DFT results

## the reaction AlH(CH3)2* → AlH(CH3)* + CH3* on Al/Rh-terminated RhAl(110) precovered with 7.9 CH3 per nm², 1.01 nm² cell
RPBE//rev-vdW-DF2 results
remark: the surface itself rearranges; the layer rearranges into a higher form than its reference, and a lower one may exist
energy barrier for the surface reaction from the adsorbed initial state: 2.39 eV
reverse barrier referenced to the products adsorbed separately: 0.93 eV
Ea,app (from the gas-phase reactant): 2.48 eV

## CH3CH2OH* → CH3CHOH* + H* on Ru(0001) already carrying 11.8 × 10¹⁴ F adatoms/cm², 1.02 nm² cell
r2SCAN+rVV10//rev-vdW-DF2 results
remark: the same calculation in rev-vdW-DF2 missed its lab check on clean surfaces' barriers
energy barrier for the surface reaction from the adsorbed initial state: 1.61 eV

## surface step AlH(CH3)Cl* → AlHCl* + CH3* on aluminum/copper-terminated η2-CuAl(001), cell axes b < c < a
optB88-vdW//rev-vdW-DF2 results
remark: the same calculation in rev-vdW-DF2 missed its lab check
energy barrier for the surface reaction from the adsorbed initial state: 0.69 eV
Ea,app (from the gas-phase reactant): -1.41 eV

## AlI4* → AlI3* + I*, Al/Cu-terminated θ-CuAl2(101)
optB88-vdW//rev-vdW-DF2 results
remark: the same calculation in rev-vdW-DF2 missed its lab check
energy barrier for the surface reaction from the adsorbed initial state: 0.34 eV

## surface dissociation step CH2N* + * → CH2* + N* on Al/Ru-terminated RuAl(110)
rev-vdW-DF2 results
remark: this method missed its lab check
energy barrier for the surface reaction from the adsorbed initial state: 1.70 eV

## the reaction MoBr4* → MoBr3* + Br* on Mo(110) precovered with 10.7 H per nm², 1.12 nm² cell
RPBE//rev-vdW-DF2 results
remark: it may split as it lands
energy barrier for the surface reaction from the adsorbed initial state: 0.56 eV

## surface dissociation step CH3CNCH2* + * → CH3CNCH* + H* on Co/Si-terminated CoSi2(110)
r2SCAN+rVV10//rev-vdW-DF2 results
remark: the same calculation in rev-vdW-DF2 missed its lab check
energy barrier for the surface reaction from the adsorbed initial state: 0.89 eV

## the reaction Zr(CH3O)(MeCp)(CH3)* → Zr(CH3O)(CH3)* + (MeCp)* on Si-terminated ZrSi2(021) (axes c < a < b)
rev-vdW-DF2 results
remark: this method missed its lab check
energy barrier for the surface reaction from the adsorbed initial state: 2.08 eV

## reaction Mo(N(CH3)2)4* → Mo(CH3NCH2)(N(CH3)2)3* + H* on Si-terminated tetragonal MoSi2(112) precovered with 4.8 I per nm², 1.65 nm² cell
r2SCAN+rVV10//rev-vdW-DF2 results
remark: the same calculation in rev-vdW-DF2 missed its lab check on clean surfaces' barriers; includes a transfer of charge that depends on the cell, and is probably overstated; the layer rearranges into a higher form than its reference, and a lower one may exist
energy barrier for the surface reaction from the adsorbed initial state: 1.41 eV

## reaction ZrCpCl* → Zr(Cp)* + Cl* on Al-terminated D023-ZrAl3(110)
optB88-vdW//rev-vdW-DF2 results
remark: the same calculation in rev-vdW-DF2 missed its lab check
energy barrier for the surface reaction from the adsorbed initial state: 0.52 eV

## the reaction TaF5* → TaF4* + F* on Al-terminated Al3Ta(110) precovered with 5.0 C2H5 per nm², 1.4 nm² cell
r2SCAN+rVV10//rev-vdW-DF2 results
remark: the same calculation in rev-vdW-DF2 missed its lab check on clean surfaces' barriers; the layer rearranges into a higher form than its reference, and a lower one may exist
energy barrier for the surface reaction from the adsorbed initial state: 0.19 eV
Ea,app (from the gas-phase reactant): -1.02 eV
transition-state energy relative to that on the clean surface, both referenced to the gas phase: 1.41 eV

## bond scission of adsorbed CH3C(O)CHC(CH2)O that gives CH2C(O)CHC(CH2)O* and H* on iridium (100)
optB88-vdW//rev-vdW-DF2 results
remark: the same calculation in rev-vdW-DF2 missed its lab check
energy barrier for the surface reaction from the adsorbed initial state: 0.65 eV